Computed values

At the SevenNet-0 (machine-learned potential) level, ZnSe (under biaxial strain of +2% in the (111) plane) shows an E(ε) − E(0) of 6.344 meV per atom and a mean biaxial stress (tension positive) of 2.096 GPa. According to r²SCAN, monoclinic In₂GaYN₄ in Pm (ε_[001] = +2%, uniaxial) has an E(ε) − E(0) of 2.672 meV per atom and a uniaxial stress (tension positive) of 2.981 GPa. At the GGA-PBEsol level, monoclinic HfGe₂Si₃N₈ in Pm (under biaxial strain of -0.8% in the (100) plane) shows an E(ε) − E(0) of 1.482 meV per atom and a mean biaxial stress (tension positive) of -2.505 GPa. According to PET-MAD-S 1.6 (machine-learned potential), monoclinic TaVO₅ in P2₁/m (under biaxial strain of +2.4% in the (001) plane) has an E(ε) − E(0) of 8.232 meV per atom and a mean biaxial stress (tension positive) of 4.065 GPa. At the SevenNet-l3i5 (machine-learned potential) level, FePtPdNi in Pmmm (-4.5% biaxial strain in the (010) plane) shows an E(ε) − E(0) of 38.04 meV per atom and a mean biaxial stress (tension positive) of -11.01 GPa. At the GFN1-xTB (tight binding) level, Pb4SnSe5 in I4/mmm (-0.8% biaxial strain in the (001) plane) shows an E(ε) − E(0) of 2.990 meV per atom and a mean biaxial stress (tension positive) of -2.423 GPa. At the GGA-PBE level, tetragonal TiMo₅ in P4/mmm (ε_[100] = +1%, uniaxial) shows an E(ε) − E(0) of 1.356 meV per atom and a uniaxial stress (tension positive) of 3.045 GPa. According to PET-MAD-S 1.6 (machine-learned potential), tetragonal Cu₃AsSe₄ in I4̄2m (ε_[100] = +1.5%, uniaxial) has an E(ε) − E(0) of 0.763 meV per atom and a uniaxial stress (tension positive) of 0.724 GPa. According to MACE-MPA-0+D3(BJ) (machine-learned potential), MgZnAl4O8 in F-43m (+2.4% biaxial strain in the (001) plane) has an E(ε) − E(0) of 8.524 meV per atom and a mean biaxial stress (tension positive) of 5.778 GPa. According to PET-OMAD-S (machine-learned potential), cubic BaZrO3 in Pm-3m (+1.6% biaxial strain in the (110) plane, other dimensions held) has an E(ε) − E(0) of 8.188 meV per atom and a mean biaxial stress (tension positive) of 5.376 GPa. According to PET-MAD-S 1.6 (machine-learned potential), rhombohedral Hf₄ZrN₅ in R3̄m (under biaxial strain of -0.5% in the (0001) plane) has an E(ε) − E(0) of 0.655 meV per atom and a mean biaxial stress (tension positive) of -1.789 GPa. At the GGA-PBE level, tetragonal Ag₂AlInTe₄ in I4̄ (under biaxial strain of +1.6% in the (001) plane) shows an E(ε) − E(0) of 1.974 meV per atom and a mean biaxial stress (tension positive) of 0.633 GPa. According to PET-OMat-S (machine-learned potential), CuAu-ordered InGaP2 in P-4m2 (-1% biaxial strain in the (001) plane) has an E(ε) − E(0) of 1.503 meV per atom and a mean biaxial stress (tension positive) of -1.044 GPa. According to PW91, In2PAs in R3m (+2.4% biaxial strain in the (0001) plane) (remark: doubtful: it includes the strain energy of another functional's geometry) has an E(ε) − E(0) of 13.11 meV per atom. At the PET-OMat-S (machine-learned potential) level, cubic TiV₂ in Fd3̄m (ε_[111] = -0.75%, uniaxial) shows an E(ε) − E(0) of -0.054 meV per atom and a uniaxial stress (tension positive) of 0.071 GPa. At the LDA level, a two-dimensional crystal of CdSeMoO₆ (in-plane strain: +1%, biaxial) shows an E(ε) − E(0) of 1.345 meV per atom and an average in-plane stress (tensile positive) of 1.399 N/m.